Within r2SCAN, with a core hole, ScGeSbTe4 in Pnma (element: Ge) is found to have a mean Ge 3d5/2 binding energy with a core hole of 29.69 eV and a range of the Ge 3d5/2 binding energies over the sites of 0.00 eV.